Simulation summary

Formula & Symmetry & System & Method & Result \\
\hline
orthorhombic HfWO₄ (010) & No. 65 & film 14.0 angstroms in thickness & DFT (PBE) & mean nearest-neighbor separation 2.011 Å; film thickness t from the outermost nuclear positions 13.15 Å; smallest interatomic separation 1.902 Å \\
Mo4Se3Te5 & Cm & neutral Se vacancy (site 2 of 3), 24-atom cell, from the pure elements & rVV10 & formation enthalpy 3.0 eV \\
face-centered cubic Pd & - & - & DFT-LDA & density of states within about 0.2 eV of the Fermi energy 2.134 states/eV per atom; Fermi-surface average of vF 2.953 10⁵ m/s \\
monoclinic Fe₆Ni₂As₃P & No. 6 & - & DFT (PBEsol) & mean nearest-neighbour (NN) distance of phosphorus for a coordination number of 9 2.334 Å; mean nearest-neighbour (NN) distance of arsenic for a coordination number of 9 2.402 Å \\